Calculated properties

The band of the antisymmetric deformation of CH3 bonded to N (mixed with the antisymmetric deformation of CH3 bonded to Si; 4 modes per cell) at the reacting site before the step O-H* + O-SiMe2(NMe2)* → (O)2SiMe2* + HNMe2 (earlier: SiMe2(NMe2)2 binds at O-H and loses NMe2 as HNMe2) on hydroxylated α-Al2O3(0001), with 15.3 bridging OH per nm² (1.4 nm² cell) was studied in r²SCAN+rVV10 (remark: such values missed their lab check in r2SCAN+rVV10), where its harmonic wavenumber of the lowest mode in the band equals 1472 cm-1, its position of the band's highest-lying mode in the harmonic approximation equals 1509 cm-1, its harmonic frequency ω seen with the IR field perpendicular to the surface plane equals 1500 cm-1 and its band position (harmonic, electric vector parallel to the surface) equals 1489 cm-1.
Within transition-state theory with Eckart tunneling on ωB97M-V//ωB97X-D3(BJ), the gas-phase proton-transfer reaction Ta(CH3)3Cl2 + CH3SH → Ta(CH3S)(CH3)2Cl2 + CH4 (remark: this method missed its lab check on rates) is found to have a log10 of the fraction of collisions leading to reaction at 100 °C (high-pressure limit) of -15.1, a log10 of the fraction of collisions leading to reaction at 200 °C (high-pressure limit) of -13.2, a log10 of the fraction of collisions leading to reaction at 300 °C (high-pressure limit) of -11.9 and a log10 of the fraction of collisions leading to reaction at 400 °C (high-pressure limit) of -11.0.
A Rh-on-Zr substitution (Rh_Zr) in monoclinic ZrO2 in P2_1/c (charge 0, spin 1/2, about C1 symmetry, nucleus: O with 1 Rh at 1.90 Å and 2 Zr at 2.10 to 2.19 Å, 1.9 Å from the atom with the most spin) was studied in HSE06, where its isotropic ¹⁷O hyperfine constant A_iso equals -12.0 MHz, its anisotropic ¹⁷O hyperfine coupling constant b (A∥ = a + 2b) equals -22.8 MHz, its e²qQ/h for ¹⁷O equals -5.43 MHz, its asymmetry parameter η equals 0.54, its site spin magnetisation (Voronoi-cell integration) equals 0.132 electrons and its local s-channel spin population (PAW-sphere projection) equals 0.002 electrons.
S on O's site next to a vacancy of Ga in beta-Ga2O3 in C2/m (charge 0, spin 1/2, on the Ga site with 4 O at a mean 1.84 Å and the O site with 3 Ga at a mean 1.87 Å, about C1 symmetry, nucleus: O with 1 S at 1.60 Å and 1 Ga at 2.02 Å, 1.6 Å from the atom with the most spin) was studied in HSE06 (remark: a lower, rearranged state exists), where its Np↑ − Np↓ in the atom's PAW sphere equals 0.095 electrons.
Within HSE06, an F-decorated O vacancy near the interface of SiO2 with 4H-SiC(11-20) (within non-crystalline SiO2, 0.6 Å from interface no. 1) (remark: one site in one model; a metastable level; this method missed its lab check) is found to have an Et − Ev (+1/0), 4H-SiC of 2.90 eV and an Et − Ev (0/-1), 4H-SiC of 1.90 eV.
The etch step (*O)3SiF + HF(g) → (*O)2SiF2 + *OH (HF breaking the Si-O back bond) on amorphous SiO2 with a surface F coverage of 4.1 nm⁻² (fourfold-coordinated Si, initially 1.56 Å from F and 1.61/1.62/1.64 Å from its O neighbors, 1.64 Å bond dissociates, 1.45 nm² simulation cell) was studied in r²SCAN+rVV10 (remark: one patch of a glass that a learned potential made; one site of one small amorphous model; the surface is metastable, as it has a lower form), where its change in the slab's outward dipole per simulation cell on going from the unreacted surface to the saddle point equals -0.21 e Å and its change in outward dipole moment per cell from the initial surface to the adsorbed products equals 0.01 e Å.
Within r²SCAN+rVV10, the reaction Ga(CH3)3(g) + H* → Ga(CH3)2* + CH4(g) (exchange with a surface group; the two bonds swap partners) at a surface Ge atom next to Si on H-passivated Si(001)-2×1 (calculated in a cell of 2.36 square nanometers) (remark: its k-points omit Γ, so the gap may be too wide) is found to have a computed thin-slab Eg including surface states prior to reaction of 1.98 eV, a computed thin-slab band gap including surface states at the transition state of 1.97 eV and a computed band gap of the thin slab after the reaction step (surface states included, any gas-phase product removed) of 1.98 eV.
Within optB88-vdW//rev-vdW-DF2, the reaction RuCp2(g) + CH3OH(g) → Ru(s) + 2 CpH(g) + HCHO(g) (remark: this method missed its lab check, putting depositions too far uphill) is found to have a ΔG at 200 °C with each gas at 1 bar of 0.06 eV.
the [Sn(HPO4)(OH)3(H2O)2]⁻ anion in water (octahedral, singlet, ligand bound by 1 phosphoryl O, protonated at phosphoryl O; ligand, in any protonation state: phosphate) was studied in ωB97M-V/SMD//B3LYP-D4 with 12 explicit outer waters, where its total intrinsic atomic orbital (IAO) charge on the outer waters equals -0.18 e.
Within HISS, interstitial O near the interface of SiO2 on Si(001) (0.4 Å into the Si from interface 1, bonded to 2 Si at charge +2, bonded to 2 Si at charge -2) (remark: one site in one model; includes a wider rearrangement of the stack; its rebonding leaves an atom further out short of a bond; the defect moves or rebonds away from this site; its depth differs with its charge; the same calculation in HSE06 missed its lab check) is found to have a Hubbard U of the defect level, U_eff, with q = 0 as the middle charge state of 6.29 eV.
Within ωB97M-V without VV10//ωB97X-D3(BJ), gaseous Mn(OH)(Me-amd) (name: (N,N'-dimethylacetamidinato)(hydroxo)manganese) (remark: not checked against measurements) is found to have a mean electronic polarisability at zero frequency of 14.7 Å^3.
Within harmonic transition-state theory on RPBE//rev-vdW-DF2, dissociation of adsorbed Si2H6 into 2 adsorbed SiH3 on the Si-terminated Mo3Si(110) surface precovered with 5.9 I per nm² (1.35 nm² of surface per periodic cell) (remark: the layer rearranges into a higher form than its reference, and a lower one may exist) is found to have a base-10 logarithm of the reaction probability per incident gas molecule at 300 °C, if not blocked by the layer of -30.4.
Within r²SCAN+rVV10//rev-vdW-DF2, dissociation of adsorbed CH3C(CH2)NH2 into CH2C(CH2)NH2* and H* on Al-terminated NiAl(100) (remark: not checked against measurements) is found to have a reaction energy relative to isolated adsorbed species, without coadsorbate interactions of 0.19 eV.
Within DD-PBE0 on r²SCAN geometries, an extra Ti atom in amorphous SiOₓ with x = 1.5 (mean over cells' lowest sites) (remark: not checked against measurements; the glass is a bond-switching model; inside a band) is found to have a transition level ε(2+/3+) measured from the VBM of -0.33 eV.
Within HSE06, a vacancy on the N sublattice paired with a Be-on-B substitution (V_N–Be_B) in hexagonal BN (at the measured lattice, charge -1, spin 1/2, about C2v symmetry, nucleus: N with 3 B at 1.44 to 1.45 Å, 3.35 Å from the atom with the most spin, mean of 4 alike) is found to have a Np↑ − Np↓ in the atom's PAW sphere of 0.004 electrons.
the reaction Ni(CH2CHCH2)(Cp)* → Ni(CH2CHCH)(Cp)* + H* on Ni-terminated δ-Ni2Si(100) (axes b < a < c) precovered with 2.9 N(CH3)2 per nm² (1.05 nm² of surface per periodic cell) was studied in harmonic transition-state theory on RPBE//rev-vdW-DF2 (remark: the layer rearranges into a higher form than its reference, and a lower one may exist; an adsorbate's ring lies on the surface, and has nearly left its metal; the surface itself rearranges; may be too fast, as any rise to the separated fragments isn't counted; the reactant is unbound in this method, so this means little), where its log10 of the forward rate constant in s⁻¹ at 200 °C equals 6.3, its log10 of the forward rate constant in s⁻¹ at 300 °C equals 7.5 and its log10 of the forward rate constant in s⁻¹ at 400 °C equals 8.4.
Within r²SCAN on rescaled PBEsol geometries, a self-supporting film (orientation (0001), thickness 0.79 nm) of Co in P6_3/mmc (slab of 4 atomic layers, ordered O adlayer (9.6 atoms/nm²) on the top surface, 300 K, transport along [1-100]) (remark: not checked against measurements; for the clean film: a lower magnetic state may have been missed) is found to have a ballistic conductance relative to the clean film along the same crystal direction of 0.822.
Within HSE06, H at an interstitial site paired with a Te-on-P substitution (H_i–Te_P) in GaP (charge +1, spin 1/2, about Cs symmetry, nucleus: P with 4 Ga at 2.36 to 2.37 Å, 2.36 Å from the atom with the most spin, mean of 2 alike) (remark: this charge is never the stable one; the isotropic part lacks core polarization) is found to have a ³¹P isotropic hyperfine interaction a_iso of 65.5 MHz and an anisotropic part of the ³¹P hyperfine tensor, (A∥ − a_iso)/2 of 11.0 MHz.
Within HSE06-D3//r²SCAN+rVV10, AlN(10-10) with one OH on each top Al and one H on each top N, with adsorbed HBr (molecular adsorbate, areal density 1.08 nm⁻²) (remark: not checked against measurements; the surface is metastable, as it has a lower form; at best metastable, as a reacted form is lower in r2SCAN+rVV10) is found to have an adsorption energy (negative if bound) of -0.30 eV.
Within r²SCAN, a Pt-on-Si substitution (Pt_Si) in ZrSiO4 in I4_1/amd (remark: this charge state isn't settled) is found to have a QTAIM charge of the Pt atom with the defect in the +2 charge state of 1.91 e.
Within r²SCAN+rVV10, a CuInP2Se6 monolayer with the CuInP2S6 prototype structure (at +1% biaxial strain, uniform polarization reversal at fixed lattice, at the transition state) (remark: not checked against measurements) is found to have a distance from 6-fold coordinated copper to the nearest selenium atom of 2.49 Å, a longest Cu–Se contact around Cu in 6-fold coordination of 3.06 Å, a distance from 6-fold coordinated indium to the nearest selenium atom of 2.76 Å and a longest In–Se contact around In in 6-fold coordination of 2.83 Å.
Within G0W0@ωB97X-D3(BJ)//ωB97X-D3(BJ), gaseous OEt (name: ethoxyl radical) (remark: not checked against measurements; a structure keeps a stray imaginary mode) is found to have an ionisation energy of occupied level 7, counted from the highest, degenerate levels grouped of 14.8 eV, an ionisation energy of occupied level 8, counted from the highest, degenerate levels grouped of 15.1 eV, an ionisation energy of occupied level 9, counted from the highest, degenerate levels grouped of 15.9 eV, an ionisation energy of occupied level 10, counted from the highest, degenerate levels grouped of 16.3 eV, an ionisation energy of occupied level 11, counted from the highest, degenerate levels grouped of 16.3 eV and an ionisation energy of occupied level 12, counted from the highest, degenerate levels grouped of 17.2 eV.
Within r²SCAN ΔSCF, a random atom in In-Ga-O in the amorphous phase (In:Ga at. ratio 2:1) (pristine structure) (remark: not checked against measurements; a learned potential made the glass) is found to have a site-averaged O 1s CLS in 3-fold indium coordination (7 sites, site BE minus mean O BE in the defect-free film) of -0.49 eV, an average O 1s BE shift for the 18 sites with 3 In and 1 Ga nearest neighbors (vs. the O mean in the defect-free film) of 0.07 eV, a site-averaged O 1s CLS in 4-fold indium coordination (12 sites, site BE minus mean O BE in the defect-free film) of -0.09 eV and an average O 1s BE shift for the 6 sites with 1 In and 2 Ga nearest neighbors (vs. the O mean in the defect-free film) of 0.18 eV.
aqueous HF2⁻ cleavage of the Si-As bond of the SiF3-AsH2 cluster, a model of arsenic-doped silicon (with 3 extra explicit water molecules and 1 M etchant, via an associative route other than the lowest route identified) was studied in ωB97M-V/SMD//B3LYP-D4 (remark: this method missed its lab check; rough, as a constrained structure stands in for a saddle), where its ΔG‡ at 25 °C (maximum rise in G from the reactants or any prior minimum) equals 32.2 kJ/mol.
Within DD-PBE0, H interstitial in an amorphous In-Mg mixed oxide (In:Mg = 5:1 by moles of metal) (avg. over sites) (remark: a learned potential made the glass; not checked against measurements; in r2SCAN it would probably ionise first at some sites) is found to have a minimum single-hop migration barrier of H among metal sites, q = -1 of 0.69 eV.
Within harmonic transition-state theory on optB88-vdW//rev-vdW-DF2, CHCHCCHCHCHCC* → CHCHCCCHCHCC* + H* on Rh(100) (remark: the same calculation in rev-vdW-DF2 missed its lab check on barriers; a much lower path may exist) is found to have a log10 of the forward rate constant in s⁻¹ at 200 °C of 2.9, a log10 of the forward rate constant in s⁻¹ at 300 °C of 4.9, a log10 of the forward rate constant in s⁻¹ at 400 °C of 6.3 and a common logarithm of the rate constant of the back reaction in s⁻¹ per site, at 300 °C and unit coverages of 4.8.
the gas-phase dissociative electron attachment e⁻ + Mg(OH)(dmap) → Mg(dmap) + OH⁻ (dmap: 1-dimethylamino-2-propoxo) was studied in ωB97M-V//ωB97X-D3(BJ) (remark: not checked against measurements), where its thermodynamic energy threshold E_thr at 0 K equals 3.29 eV.
cation-substituted wurtzite AlN with 25 Mg and 25 Hf atoms per 100 cation sites and the dopants filling whole columns normal to the basal plane (fully relaxed Al24Mg12Hf12N48 supercell) was studied in r²SCAN+rVV10, where its mean Z*⊥(N), perpendicular to c equals -2.66 e and its mean c-axis Born effective charge of N equals -2.98 e.
Within HSE06 ΔSCF on r²SCAN geometries, an O atom (neighbours Ga at 1.85 Å (which has 4 O), In at 2.14 Å (5 O), In at 2.18 Å (5 O); 2.61 Å from the defect) at an O vacancy (charge 0; the missing O was bonded to 3 In and 1 Ga; nearest metals In at 1.5 Å, In at 2.4 Å, Ga at 2.5 Å, In at 2.6 Å and In at 2.8 Å) in In-Ga-O in the amorphous phase (In:Ga at. ratio 3:1) (remark: not checked against measurements; a learned potential made the glass; it may ionize in a larger cell; includes a lasting rearrangement of the glass) is found to have an O 1s core-level binding energy shift relative to the O average in the defect-free film of 0.06 eV.
wurtzite GaN with Ca on 16.7% of the cation sites and Zr on 16.7% of the cation sites ((0001) film at -2% biaxial strain, one quasi-random Ga32Ca8Zr8N48 cell) was studied in r²SCAN+rVV10 (remark: not checked against measurements), where its static dielectric tensor component ε11 = ε22 at constant strain (3 ∥ c) equals 11.40 and its static dielectric constant parallel to c at constant strain, ε∥^S equals 13.24.
Within r²SCAN, GaSb in F-43m (under hydrostatic tension) (remark: not checked against measurements) is found to have a theoretical isotropic tensile strength σth (first peak in true stress) of 8.02 GPa, a nominal mean linear strain at the stress peak of 14 % and a ratio of theoretical strength to triaxial modulus 3B of 0.051.
Within HSE06, Cu at an interstitial site paired with a Ba-on-Hf substitution (Cu_i–Ba_Hf) in baddeleyite-type HfO2 (charge +1, spin 1, about C1 symmetry, nucleus: O with 2 Hf at 2.01 to 2.05 Å, 1 O at 2.04 Å and 1 Ba at 2.44 Å, 3.82 Å from the atom with the most spin) is found to have an isotropic ¹⁷O hyperfine constant A_iso of -32.0 MHz, an anisotropic ¹⁷O hyperfine coupling constant b (A∥ = a + 2b) of -37.8 MHz, an e²qQ/h for ¹⁷O of -6.71 MHz, an asymmetry parameter η of 0.36, a site spin magnetisation (Voronoi-cell integration) of 0.443 electrons and a local s-channel spin population (PAW-sphere projection) of 0.011 electrons.